First-principles data

ordered GaSe0.5S0.5, two-dimensional structure, in-plane ε_xx = ε_yy = +3% by r2SCAN => ionization potential (IP) 6.1 eV
CaCeZr2O7 (Imma) by MACE-MPA-0 (machine-learned potential) => cell volume per atom 14 Å^3/atom
N3 Ru1 Zr2 (No. 164), keeping the TiZr2N3 lattice by PBE => electronic DOS in a window of about ±0.2 eV centered on the Fermi energy 0.364 states/eV per atom
copper(II) selenide (No. 129), (001) in-plane biaxial strain of +0.8% by PBE+D3(BJ) => strain along the (001) plane normal -0.698 %
ordered Zr0.75Hf0.25O2 (No. 123), under an applied pressure of 1.5 GPa by r2SCAN+SOC => orientationally averaged effective hole mass (harmonic average) 0.719 m_0
Ni4 O8 Sn1 Ti1 (No. 216) by RPBE (remark: not the ground state; doubtful: it includes the strain energy of another functional's geometry) => E_form -1.2 eV/atom
Bi2Ga2SeS3Te2, sheet by revPBE (remark: doubtful) => conduction band minimum below the vacuum level 4.8 eV
C3 Nb2 Ta1 (No. 164) by PBEsol => electronic DOS in a window of about ±0.2 eV centered on the Fermi energy 0.318 states/eV per atom, direction-averaged Drude plasma frequency 7.186 eV, in-plane Drude plasma frequency 7.203 eV, c-axis Drude plasma frequency 7.153 eV, bulk resistivity × MFP, directional mean 7.823 10⁻¹⁶ Ω m², (ρλ)_ab 7.772 10⁻¹⁶ Ω m²
Co1 Mo2 (No. 225), under an applied pressure of 5 GPa by PBE => electronic DOS in a window of about ±0.2 eV centered on the Fermi energy 1.323 states/eV per atom, average Fermi velocity 3.275 10⁵ m/s
Al1 B1 N1 Sb1 (No. 187) by r2SCAN+D3(BJ)+SOC (remark: without LO-TO splitting) => highest optical phonon frequency at Γ 956 cm⁻¹
Al2 Co1 Ir1 (No. 123) by LDA => E_form -0.8 eV/atom
Al1 I2 Ti5 (No. 139), -2% axial strain in the [001] direction by PBE+D3(BJ) => mean strain normal to the load axis 0.324 %
rutile (titanium dioxide) by vdW-DF (remark: doubtful) => electron band mass 0.91 m_0 [experiment: TiO2 (anatase, I41/amd): electron mass 1 m_e (smallest effective mass, slightly oxygen-deficient)]
ordered BaZr0.5Ti0.5O3 (No. 123), +1% [001] uniaxial strain, lateral dimensions fixed by rigid-ion Morse (force field) => energy difference ΔE with respect to the unstrained lattice 1.274 meV atom⁻¹, applied uniaxial stress (σ > 0 for tension) 2.892 GPa
ZrPCl (P3m1), +0.8% biaxial strain in the (0001) plane by PET-OMat-S+D3(BJ) (machine-learned potential) => energy difference ΔE with respect to the unstrained lattice 1.282 meV atom⁻¹, direction-averaged in-plane stress σ_ip (positive for tension) 1.059 GPa
rutile SnO2 (P42/mnm), +1.5% biaxial strain in the (110) plane by PET-MAD-S 1.6+D3(BJ) (machine-learned potential) => lowest Γ-point phonon frequency excluding acoustic modes (imaginary reported as negative) 127.1 cm⁻¹
ordered NiPS1.5Se1.5 (No. 146) by optB88-vdW => max. atomic spin moment m_s 1.075 Bohr magnetons
Au1 Bi1 S2 (No. 156) by PBE => E_form 0.0 eV/atom
Ag2 P1 S4 Sb1 (No. 12) by PBEsol => cell volume per atom 19 Å^3/atom
Pb2CaFeO4 (Pmmm) by PBE (remark: doubtful: it includes the strain energy of another functional's geometry) => E_form -1.2 eV/atom
Al1 Ga1 O3 (No. 155), +1.2% axial strain in the [0001] direction by PBE => lattice constant a 4.929 Å, unit cell dimension c 13.53 Å, theoretical density 5.064 g cm⁻³, avg. NN distance r_NN 1.917 Å, shortest Al nearest-neighbour distance 1.891 Å, largest Al–ligand distance in the first coordination shell 2.006 Å
Ca1 P2 Zn2 (No. 164), -2% axial strain in the [0001] direction by PBEsol (remark: doubtful) => ε_s 19
ordered Ga0.5Al0.5P (No. 46) by LDA (remark: doubtful: it includes the strain energy of another functional's geometry) => E_form -0.5 eV/atom
Al1 O6 Sc1 Y2 (No. 187), under an applied pressure of 3 GPa by HSE06 => calculated E_g 4.9 eV